* orthorhombic Cu₃InO₂ in No. 51: GGA-PBE ΔHf -0.42 eV atom⁻¹
* tetragonal TiZrHf₂O₈ in No. 111: LDA (remark: doubtful: it includes the strain energy of another functional's geometry) ΔHf -3.80 eV atom⁻¹
* hexagonal GaInCu₂O₅ in No. 194: SevenNet-l3i5 (machine-learned potential) ΔHf -1.11 eV atom⁻¹
* orthorhombic SnGeS₂ in No. 31: TPSS (remark: doubtful: it includes the strain energy of another functional's geometry) ΔHf -0.40 eV atom⁻¹
* ScTaO4 in P-4m2: GGA-PBE ΔHf -3.03 eV atom⁻¹
* monoclinic PdIrSi₂ in No. 11: SCAN (remark: doubtful: it includes the strain energy of another functional's geometry) ΔHf -0.72 eV atom⁻¹
* Sc2O3 in C2/m: r²SCAN ΔHf -3.79 eV atom⁻¹ [observed: Sc2O3 (Ia-3): formation enthalpy = -1905 kJ/mol]
* orthorhombic NbScP₂ in No. 26: r²SCAN ΔHf -0.97 eV atom⁻¹
* trigonal ReAl₂ in No. 164: RPBE ΔHf -0.13 eV atom⁻¹
* NaLiSO in P3m1: GGA-PBE ΔHf -1.02 eV atom⁻¹
* monoclinic InSc₃YN₅ in No. 8: PET-OMat-S+D3(BJ) (machine-learned potential) ΔHf -1.61 eV atom⁻¹
* InCu7O4 in C2/m: PBE+D3(BJ) (remark: doubtful: it includes the strain energy of another functional's geometry) ΔHf -0.34 eV atom⁻¹
* monoclinic SnGe₃O₄ in No. 6: rev-vdW-DF2 ΔHf -1.30 eV atom⁻¹
* cubic WRb₄S₄ in No. 215: optB88-vdW (remark: doubtful: it includes the strain energy of another functional's geometry) ΔHf -1.10 eV atom⁻¹
* NbPtSe4 in P2/m: r²SCAN+rVV10 ΔHf -0.57 eV atom⁻¹
* tetragonal TiZrSr₂O₆ in No. 123: SevenNet-0 (machine-learned potential) ΔHf -3.19 eV atom⁻¹
* SrFeNO2 in P4/mmm: GGA-PBE ΔHf -1.15 eV atom⁻¹
* cubic GaAgPtZn in No. 216: r²SCAN (remark: doubtful: it includes the strain energy of another functional's geometry) ΔHf -0.15 eV atom⁻¹
* BaNi2GeSn in I4mm: PET-OMat-S (machine-learned potential) ΔHf -0.40 eV atom⁻¹
* monoclinic ZnMnCl₂Br₂ in No. 12: rVV10 ΔHf -1.13 eV atom⁻¹
* trigonal Cd₄Mg₂S₃Te₃ in No. 156: LDA (remark: doubtful: it includes the strain energy of another functional's geometry) ΔHf -0.69 eV atom⁻¹
* Sc2GeTe4 in R3m: LDA ΔHf -0.91 eV atom⁻¹
* trigonal Sn₃Si₇C₂ in No. 156: r²SCAN (remark: doubtful: it includes the strain energy of another functional's geometry) ΔHf 0.82 eV atom⁻¹
* cubic Pb₄SiIBr₃ in No. 215: GGA-PBE (remark: doubtful: it includes the strain energy of another functional's geometry) ΔHf -0.10 eV atom⁻¹
* trigonal Al₂V₃Ti₃C₄ in No. 164: r²SCAN ΔHf -0.79 eV atom⁻¹
* TiNbCo4 in R-3m: r²SCAN ΔHf -0.08 eV atom⁻¹
* tetragonal CuAsSe₂ in No. 115: GGA-PBE (remark: doubtful: it includes the strain energy of another functional's geometry) ΔHf -0.01 eV atom⁻¹ [observed: CuAsSe2 (phase not stated): formation enthalpy = -73.8 kJ/mol (298 K, EMF)]
* tetragonal AlCo₂Ta in No. 123: GGA-PBE ΔHf -0.38 eV atom⁻¹
* monoclinic CoKSiO₄ in No. 9: PBE+U ΔHf -2.33 eV atom⁻¹
* tetragonal FeLaPS in No. 129: MACE-MPA-0 (machine-learned potential) ΔHf -1.10 eV atom⁻¹
* orthorhombic nickel monoarsenide in No. 36: GGA-PBE ΔHf -0.29 eV atom⁻¹ [observed: NiAs (hexagonal, P63/mmc): formation enthalpy = -72 kJ/mol (298 K)]
* orthorhombic magnesium hafnate in No. 64: GGA-PBEsol ΔHf -3.24 eV atom⁻¹